formula	space group	case	functional	remark	result
hydroxylated α-cristobalite SiO2(101) (single silanols, 4.9 OH/nm²)	-	band of the symmetric C-H stretch of CH3 bonded to Si (2 modes per cell) at the reacting site after the step O-H* + SiMe2(NMe2)2 → O-SiMe2(NMe2)* + HNMe2, cell covering 1.6 square nanometres	rev-vdW-DF2	such values missed their lab check in r2SCAN+rVV10; the product may have lower forms	harmonic freq. (intensity-weighted avg.) 2937 cm^-1
diamond cubic Si	Fd-3m	N on Si's site next to interstitial O, charge -1, C1 symmetry, local vibrational mode: the 3rd highest of 4	HSE06 at r²SCAN's lattice	-	vibrational wavenumber in the harmonic approximation using a cell with 64 sites and a single k point 711 cm^-1
AlN(10-10), with one F on each top Al and one H on each top N	-	band of the N-H stretch of weakly hydrogen-bonded NH bonded to three Al (6 modes per cell), cell covering 0.9 square nanometres	rev-vdW-DF2	-	harmonic freq. (intensity-weighted avg.) 3255 cm^-1
hydroxylated (-111) face of monoclinic-phase HfO2 with singly coordinated OH at 2.3 nm⁻² and bridging OH at 2.3 nm⁻²	-	band of the S-C stretch of CH2 bonded to C and S (mixed with the rock of CH3 bonded to C; skeletal bend at Hf bonded to six O and S; one mode per cell) at the reacting site after the step OH* + EtSH → SEt* + H2O, cell covering 1.3 square nanometres	rev-vdW-DF2	such values missed their lab check in r2SCAN+rVV10; the product may have lower forms	harmonic frequency ω 642 cm^-1
α-Al2O3	R-3c	La on Al's site next to interstitial H, charge -1, C1 symmetry, local vibrational mode: the highest of 3	HSE06 at r²SCAN's lattice	-	vibrational wavenumber in the harmonic approximation using a cell with 80 sites and a single k point 2021 cm^-1
β-Si3N4	-	N_{Si} defect, charge +2, Cs symmetry, local vibrational mode: the 3rd highest of 4, mostly of atoms other than the defect's N, in a phonon gap	HSE06 at r²SCAN's lattice	its lab check passed, but had no case like this	harmonic frequency ω 841 cm^-1